Simulation summary

| Formula | Space group | System | Method | Remark | Theoretical bandgap [eV] |
|---|---|---|---|---|---|
| GeSi₃C₄ | R3m | - | HSE06@PBE | - | 2.13 |
| In₂Al₅AsP₆ | Cm | - | HSE06@PBE | - | 2.21 |
| WMoO₆ | Pmc2₁ | two-dimensional crystal, 2 monolayers | HSE06@PBE | - | 2.33 |
| orthorhombic YCrO₃ (001) surface | - | 7.8 Å thick layer | LDA | not the ground state | 0.25 |